DFT results

Crystal, Symmetry, System, Theory, Result, measured
zinc iron sulfide (Zn6Fe10S21), #1, -, r2SCAN, mass density 3.45 g cm⁻³; E_hull (compound itself excluded from the hull) 58 meV atom⁻¹; cohesion energy 3.80 eV atom⁻¹, -
Nb-In-Sn compound NbIn3Sn, #166, -, r²SCAN+rVV10, mass density 6.89 g cm⁻³; E_hull (compound itself excluded from the hull) 5 meV atom⁻¹; cohesion energy 3.74 eV atom⁻¹; N(EF) 0.13 per eV per atom, -
barium zinc tin selenide (BaZnSnSe4), #43, -, r2SCAN, mass density 4.93 g cm⁻³; E_hull (compound itself excluded from the hull) -18 meV atom⁻¹; cohesion energy 3.57 eV atom⁻¹, BaZnSnSe4 (orthorhombic): density 5.081 g/cm³ (calculated from X-ray cell)
Nb-Mo-Sn compound NbMoSn2, #13, -, r2SCAN, mass density 6.93 g cm⁻³; E_hull (compound itself excluded from the hull) 70 meV atom⁻¹; cohesion energy 4.67 eV atom⁻¹; N(EF) 0.34 per eV per atom, -
ZnInSbTe, #160, -, r²SCAN+rVV10, mass density 5.64 g cm⁻³; E_hull (compound itself excluded from the hull) 43 meV atom⁻¹; cohesion energy 2.73 eV atom⁻¹, -
TeSeO, P-1, -, r²SCAN+rVV10, mass density 5.33 g cm⁻³; E_hull (compound itself excluded from the hull) 41 meV atom⁻¹; cohesion energy 3.21 eV atom⁻¹, -
vanadium gallium nitride (V3Ga2N), #213, -, r2SCAN, mass density 7.22 g cm⁻³; cohesion energy 4.77 eV atom⁻¹; N(EF) 0.454 per eV per atom, "density 7.01 g/cm³ (cubic, calculated from lattice parameter)"
Fe-Pd-Pt compound FePdPt, #65, -, r2SCAN, mass density 13.84 g cm⁻³; E_hull (compound itself excluded from the hull) 10 meV atom⁻¹; cohesion energy 5.06 eV atom⁻¹; N(EF) 0.66 per eV per atom, -
platinum aluminum oxide (Pt3AlO2), #166, -, r2SCAN, mass density 14.67 g cm⁻³; cohesion energy 5.69 eV atom⁻¹; N(EF) 0.717 per eV per atom, -
magnesium niobium vanadium nitride (Mg2Nb3VN6), #193, -, r2SCAN, mass density 6.41 g cm⁻³; E_hull (compound itself excluded from the hull) 45 meV atom⁻¹; cohesion energy 5.99 eV atom⁻¹; N(EF) 0.31 per eV per atom, -
chalcocyanite (CuSO4), -, -, r²SCAN+U, mass density 3.90 g cm⁻³; E_hull (compound itself excluded from the hull) -65 meV atom⁻¹, "density 3.902 g/cm³ (chalcocyanite, synthetic, from X-ray cell)"
scandium silicide (Sc4Si3), #1, -, r2SCAN, mass density 3.23 g cm⁻³; E_hull (compound itself excluded from the hull) 56 meV atom⁻¹; cohesion energy 5.08 eV atom⁻¹; N(EF) 0.74 per eV per atom, -
Hf4Zr3N, Cmc21, -, r2SCAN, mass density 10.40 g cm⁻³; E_hull (compound itself excluded from the hull) 25 meV atom⁻¹; cohesion energy 6.43 eV atom⁻¹; N(EF) 0.57 per eV per atom, -
Sr2Zn2SiN4, #15, -, r2SCAN, mass density 5.13 g cm⁻³; E_hull (compound itself excluded from the hull) 38 meV atom⁻¹; cohesion energy 4.19 eV atom⁻¹, -
lanthanum yttrium hafnium oxide (LaYHfO5), #19, NSP calculation, r²SCAN+rVV10, mass density 7.19 g cm⁻³; cohesion energy 7.55 eV atom⁻¹, -
SnGeN2, #122, -, r²SCAN+rVV10, mass density 6.39 g cm⁻³; E_hull (compound itself excluded from the hull) 404 meV atom⁻¹; cohesion energy 4.02 eV atom⁻¹, -
strontium yttrium tin antimonide (SrYSnSb3), #164, -, r2SCAN, mass density 5.64 g cm⁻³; E_hull (compound itself excluded from the hull) 29 meV atom⁻¹, -
AuSn2SiAs3, #123, -, r²SCAN+rVV10, mass density 7.03 g cm⁻³; E_hull (compound itself excluded from the hull) 308 meV atom⁻¹; cohesion energy 3.35 eV atom⁻¹; N(EF) 0.26 per eV per atom, -
strontium tin germanide (Sr5Sn2Ge), #69, -, r2SCAN, mass density 4.28 g cm⁻³; E_hull (compound itself excluded from the hull) 9 meV atom⁻¹; cohesion energy 3.16 eV atom⁻¹; N(EF) 0.14 per eV per atom, -
MnCrSiO4, #14, -, r²SCAN+U, mass density 4.08 g cm⁻³, -
yttrium zinc gallium oxide (YZnGaO4), #125, -, r2SCAN, mass density 5.34 g cm⁻³; E_hull (compound itself excluded from the hull) 299 meV atom⁻¹; cohesion energy 5.16 eV atom⁻¹, -
copper aluminum tin oxide (CuAlSn2O6), #7, -, r²SCAN+rVV10, mass density 5.65 g cm⁻³; E_hull (compound itself excluded from the hull) 93 meV atom⁻¹; cohesion energy 5.20 eV atom⁻¹; N(EF) 0.08 per eV per atom, -
Nb3SbS6, P63/mcm, -, r²SCAN+rVV10, mass density 4.91 g cm⁻³; E_hull (compound itself excluded from the hull) 13 meV atom⁻¹; cohesion energy 5.27 eV atom⁻¹, -
zirconium copper silicide (Zr2CuSi), #11, -, r2SCAN, mass density 6.36 g cm⁻³; E_hull (compound itself excluded from the hull) 48 meV atom⁻¹; cohesion energy 5.59 eV atom⁻¹; N(EF) 0.71 per eV per atom, -